{"compound": "cubic BAs", "space_group": "F-43m", "method": "HSEsol", "ΔHf [eV/atom]": -0.13}
{"compound": "CoAsS", "space_group": "Pca21", "system": "(010) surface, no spin", "method": "r²SCAN", "ionization energy [eV]": 5.55}
{"compound": "Au₅Mg₂", "space_group": "C2/c", "method": "r²SCAN", "mass density [g cm⁻³]": 14.06, "energy relative to the most stable decomposition products [meV/atom]": 34, "energy of cohesion [eV/atom]": 3.34, "DOS at EF [per eV per atom]": 0.26}
{"compound": "Pd₃Ca₂Li", "space_group": "R3̄m", "system": "(202̄5) facet", "method": "r²SCAN", "surface energy γ [J m-2]": 0.95}
{"compound": "Ga₂Sr₃O₆", "space_group": "R3", "method": "HSEsol", "calculated minimum direct band gap [eV]": 4.56, "calculated SOC-corrected band gap [eV]": 4.56, "mass density [g cm⁻³]": 4.74, "energy relative to the most stable decomposition products [meV/atom]": 33}
{"compound": "PdNiSi", "space_group": "P6̄2m", "system": "(112̄1) facet", "method": "r²SCAN", "adsorption energy E_ads of H at the r2SCAN level [eV]": -0.74, "adsorption energy E_ads of S at the r2SCAN level [eV]": -1.72, "E_ads(H) − E_ads(S) (r2SCAN) [eV]": 0.98}
{"compound": "VTi₂O₄", "space_group": "C2/m", "system": "Vac_{V}×, V-rich", "method": "r2SCAN+U", "defect formation enthalpy ΔHf [eV]": -1.52}
{"compound": "ZnCd₂Te₃", "space_group": "Cc", "method": "r2SCAN+rVV10", "remark": "no self-trapped carrier was found", "self-trapping energy EST of a hole [eV]": 0.00}
{"compound": "HfMoTc2", "space_group": "Fm-3m", "method": "r²SCAN", "magnetization M [μB per atom]": 0.00}
{"compound": "CaPt5As", "space_group": "P4/mmm", "method": "r²SCAN", "ΔHf [eV/atom]": -0.55}
{"compound": "GaFeU", "space_group": "P6̄2m", "system": "NM calculation", "method": "r²SCAN", "average volume per atom [Å^3/atom]": 15.9}
{"compound": "Ir₃₁W", "space_group": "Pm3̄m", "system": "NM calculation", "method": "r²SCAN", "average volume per atom [Å^3/atom]": 14.2}
{"compound": "Cd₃Li₂Cl₈", "space_group": "C2/m", "method": "r2SCAN+U, scaled to measurement", "Mn²⁺ luminescence energy from r2SCAN+U [eV]": 1.97}
{"compound": "CuGeAs2", "space_group": "I-42d", "system": "(101) surface", "method": "r²SCAN", "surface energy γ [J m-2]": 0.73}
{"compound": "Al₄Ru₃Li", "space_group": "P4/mmm", "system": "NM calculation", "method": "r²SCAN", "ΔHf [eV/atom]": -0.67}
{"compound": "Ga₈As₇N", "space_group": "F4̄3m", "method": "r2SCAN+rVV10", "elongation of the equilibrium crystal shape": 1, "flatness of the equilibrium crystal shape": 1, "average surface energy γ_avg of the Wulff particle [J m-2]": 0.74, "formation energy ΔEf for a 5 nm crystallite [eV/atom]": -0.215, "equilibrium morphology sphericity": 0.92}